First-principles data

crystal & symmetry & theory & remark & formation enthalpy [eV/atom] & experiment \\
\hline
LaNi3Cu2 & P6/mmm & HSE06 & doubtful: it includes the strain energy of another functional's geometry & -0.18 & formation enthalpy = -128.3 kJ/mol (298 K) \\
NiAg8 & I4/mmm & WC & - & 0.09 & - \\